Formula & Space group & Case & Functional & Remark & Result \\
\hline
moganite (silicon dioxide) & - & - & GLLB-SC & doubtful & hole mass (harmonic mean over directions) 3.485 m_e \\
Cu2NaKTeSe & P-3m1, no. 164 & +1.8% shear deformation between [11-20] and [1-100] & r²SCAN & - & mean distance to the nearest neighbour 2.744 Å; shortest distance from Te to its first shell of neighbours 2.475 Å; longest distance from Te to its first shell of neighbours 2.480 Å \\
Na2LiWO3Cl3 & R3 & - & GGA-PBEsol & - & formation energy -1.86 eV per atom \\
lithium manganese copper oxide (Li14MnCuO9) & P3, no. 143 & +3% (0001) biaxial strain, out-of-plane dimension fixed & HSE & - & largest spin moment on one atom 4.030 μB \\
Sn3Br2I4 & P-3m1, no. 164 & - & SOGGA & - & hole mass (harmonic mean over directions) 3.228 m_e \\
ScMg2SbO6 & R3, no. 146 & - & GGA-PBEsol & - & static dielectric constant 12.8 \\
B2 IrAl & Pm-3m & - & SCAN & doubtful & mean Fermi velocity 4.456 10⁵ m/s \\
SrSiO3 & Pm-3m & -1.5% biaxial strain in the (001) plane & HSE & - & computed band gap 4.95 eV \\
intermetallic NbCu3Al & Cmcm, no. 63 & - & r²SCAN & - & lattice constant a 4.160 Å; lattice constant b 15.54 Å; lattice constant c 4.158 Å; density 7.672 g/cm³; mean distance to the nearest neighbour 2.560 Å; shortest distance from Nb to its first shell of neighbours 2.626 Å \\
In3BAs2Sb2 & Pmm2 & - & GGA-PBEsol & - & bulk modulus 57 GPa \\
niobium ruthenium carbide (NbRu5C4) & P4/mmm, no. 123 & - & r²SCAN & - & volume 11.0 Å³ per atom \\
europium magnesium antimonide (EuMgSb) & I4/mmm, no. 139 & - & r2SCAN+SOC & - & density of states within about 0.2 eV of the Fermi level 1.496 states/eV per atom; largest spin moment on one atom 6.496 μB; largest orbital moment on one atom, in size 0.322 μB \\